Computed values

inward diffusion of oxygen at the Si-terminated (10-11) face of hexagonal MoSi₂, weakest-bound of 4 O adatoms per supercell (5.6 atoms/nm²), from its preferred subsurface site in the top 2.15 Å to its preferred site 2.15 to 4.3 Å below the surface, others still adsorbed by r2SCAN+rVV10 on rescaled rev-vdW-DF2 geometries (remark: not checked against measurements; not the effective barrier, as the route passes a lower minimum that would trap the atom) => saddle-point energy relative to the initial site, ZPE not included 1.86 eV